First-principles data

[r²SCAN] FeIr8 (I4/mmm, #139): Fe spin moment magnitude (with SOC) = 3.05 Bohr magnetons, Ir spin moment magnitude (with SOC) = 0.14 Bohr magnetons, net spin magnetic moment including spin–orbit interaction = 1.73 μB per formula unit
[r2SCAN+U] CuZn4(TeO3)4Cl2 (P-1, #2): Cu spin moment magnitude (with SOC) = 0.70 Bohr magnetons, net spin magnetic moment including spin–orbit interaction = 1.00 μB per formula unit
[r²SCAN] La3AmO7 (Cmcm, #63): Am spin moment magnitude (with SOC) = 3.75 Bohr magnetons, net spin magnetic moment including spin–orbit interaction = 3.85 μB per formula unit
[r²SCAN] V5W2Cr (I4/mmm, #139): Cr spin moment magnitude (with SOC) = 1.41 Bohr magnetons